{"formula": "bare monoclinic HfO2(-111)", "case": "O atom (bonded to C; one of 3 alike) of intact adsorbed dicobalt hexacarbonyl tert-butylacetylene, coverage 0.76 per nm²", "xc": "PBEsol ΔSCF on r2SCAN+rVV10 geometries", "remark": "its lab check passed, but had no case like this; at best metastable, as a reacted form is lower; less sure, as electrons probably drifted into a level that the hole pulls down", "core-level O 1s binding energy (from the vacuum level of the adsorbate-free surface, calibrated to one measured line) [eV]": 538.19, "core-level O 1s binding-energy shift (relative to the substrate's own line) [eV]": 2.54}
{"formula": "N-for-O substitution in amorphous Ga-Zn oxide with 1 Ga to every 2 Zn", "xc": "HSE06 (relaxed in HSE06)", "remark": "a learned potential made the glass; not checked against measurements, and a related check on crystals missed", "standard deviation over sites of the reaction energy of filling the O vacancy (from ½N2, charge 0 when empty and -1 when filled, Fermi level at the conduction band minimum) [eV]": 0.44, "standard deviation over sites of the reaction energy of filling the O vacancy (from ½N2, charge +2 when empty and -1 when filled, Fermi level at the conduction band minimum) [eV]": 0.66}
{"formula": "AlH2(Me-amd) adsorbed on Al-terminated NiAl(100)", "case": "Me-amd: N,N'-dimethylacetamidinate", "xc": "r2SCAN+rVV10//rev-vdW-DF2", "remark": "the same calculation in rev-vdW-DF2 missed its lab check", "adsorption energy (negative if bound) [eV]": -4.02, "formation energy (against Al(s), CH4(g), NH3(g) and H2(g)) [eV]": 0.74}
{"formula": "HBr on an otherwise clean Ag(111) surface", "case": "coverage 0.87 per nm², intact", "xc": "vdW-DF2", "remark": "the same calculation in r2SCAN+rVV10 missed its lab check", "adsorption energy (negative if bound) [eV]": -0.19}